DFT results

HSE06@PBE gives the (11-20) face of trigonal MgCdSSe (space group No. 156) (6.3 Å film) a theoretical minimum direct energy gap of 3.311 eV.

HSE06@PBE gives AlB2N3 (space group Cm) a theoretical minimum direct energy gap of 4.637 eV.

PW91 gives rhombohedral In2TeSe (space group No. 160) a theoretical minimum direct energy gap of 0.236 eV.

HSE03 gives the (11-20) surface of Al5P3As2 (space group R3m) (4.0 Å film) a theoretical minimum direct energy gap of 2.720 eV.